{"compound": "CH3C(CH3)NCHCH2(ads) on Ni2Al3(10-11) with Al termination", "method": "r2SCAN+rVV10//rev-vdW-DF2", "remark": "the same calculation in rev-vdW-DF2 missed its lab check", "adsorption energy (negative if bound) [eV]": -3.06, "formation energy (against CH4(g), NH3(g) and H2(g)) [eV]": 3.54}
{"compound": "Al(CH3)3 on Al/Rh(111) at an Al precoverage of 11.9 atoms/nm²", "system": "periodic surface cell of 1.01 square nanometres", "method": "RPBE//rev-vdW-DF2", "remark": "the same calculation in rev-vdW-DF2 missed its lab check on clean surfaces; an adsorbed state may be short-lived; the search may have missed a lower arrangement of the layer", "adsorption energy (negative if bound) [eV]": 0.14}
{"compound": "H2 on η2-CuAl(001), Al/Cu termination, axes chosen so that b < c < a", "method": "RPBE//rev-vdW-DF2", "remark": "the same calculation in rev-vdW-DF2 missed its lab check", "adsorption energy (negative if bound) [eV]": 0.01}
{"compound": "MoI4 adsorbed on Mo(110) with a precoverage of 10.7 CO nm⁻²", "system": "periodic surface cell of 1.12 square nanometres", "method": "optB88-vdW//rev-vdW-DF2", "remark": "the same calculation in rev-vdW-DF2 missed its lab check on clean surfaces; an adsorbed state may be short-lived; it may split as it lands; a ligand has nearly left the adsorbed molecule", "adsorption energy (negative if bound) [eV]": -1.19}
{"compound": "ZnEt2 adsorbed on a free monolayer of MoSe2", "system": "undissociated, 0.66 molecules/nm²", "method": "HSE06-D3//r2SCAN+rVV10", "remark": "not checked against measurements", "adsorption energy (negative if bound) [eV]": -0.76}
{"compound": "Ru(PF3)5 adsorbed on Ru(0001) with a precoverage of 1.9 PF3 nm⁻²", "system": "periodic surface cell of 1.59 square nanometres", "method": "rev-vdW-DF2", "remark": "this method missed its lab check on clean surfaces", "adsorption energy (negative if bound) [eV]": -0.64, "change in adsorption energy from the clean surface (positive if weaker) [eV]": -0.13}
{"compound": "CO2 adsorbed on bare Ti(0001)", "system": "coverage 0.84 per nm², intact", "method": "rev-vdW-DF2", "remark": "the same calculation in r2SCAN+rVV10 missed its lab check; the program warned about an electronic state", "adsorption energy (negative if bound) [eV]": -3.73}
{"compound": "W(CO)6 on Si(111) terminated by one CH3 group per surface Si atom", "system": "undissociated, 0.87 molecules/nm²", "method": "r2SCAN+rVV10", "remark": "not checked against measurements", "adsorption energy (negative if bound) [eV]": -0.34}